First-principles data

[PET-OMat-S (machine-learned potential)] Ba₆PtAg [Amm2, No. 38], on the lattice of Ca6PtAg (remark: without LO-TO splitting): highest optical phonon frequency at Γ = 128 cm-1
[DFT (PBEsol)] CsZn₂BO₃Cl₂ [R32, No. 155], -1.5% biaxial strain in the (0001) plane (remark: without LO-TO splitting): highest optical phonon frequency at Γ = 1269 cm-1